1. the Ir adatom on Si-terminated MnP-type IrSi(011), ideal cut, lowest-energy termination: RPBE (remark: the same calculation in r2SCAN missed its lab check on pure metals' adatoms; the perfect crystal would probably distort at 0 K; a lower path may exist; the crystal distorts easily, so it may depend on the cell; may not be converged with the cell's size) activation energy of diffusion, formation plus migration (along [100], stoichiometric crystal at 300 °C) 2.61 eV